Computed values

Crystal, Symmetry, System, Method, Remark, Result
Zr2Ti3N5, "I4/mmm, no. 139", "C on the N site (C_{N}) (next to 1 Ti and 5 Zr), 10% C doping", r2SCAN, -, unit cell dimension a 3.133 Å; unit-cell parameter c 21.95 Å; avg. dopant–NN distance (6 neighbors) 2.235 Å; ΔV/V (per-atom volumes) 0.861 %
MgSbSe3, R-3, "sheet, 3 layers", PBE+D3(BJ), -, conduction band minimum below the vacuum level 4.95 eV
InSbTe3, "P-1, no. 2", "neutral Sb-on-In antisite defect (Sb_{In}), supercell of 30 atoms", PBE, -, average outward movement of the atoms coordinating the defect site -0.051 Å; largest host-atom relaxation distance 0.369 Å
Sc4InN5(100) surface, "C2/m, no. 12", film 13.8 angstroms in thickness, PBE, doubtful: it includes the strain energy of another functional's geometry, specific surface energy 3.12 J/m²